Computed values

1. CAN-AlAsO4 (395 K, 8 bar), 10% SF6/N2 feed gas: VASP (PBE-D3) selectivity 83.4
2. Al2S2Te (Cmc2_1), substitutional phosphorus impurity at the sulfur site: the study of a defect (r2SCAN+rVV10, against HSE06's band edges, with one trapped carrier's self-interaction removed) defect formation energy E_f (EF at midgap, most favorable chemical potentials) 0.35 eV